DFT results

moganite (silica); PBEsol; mean distance from Si to its 4 nearest neighbours: 1.622 Å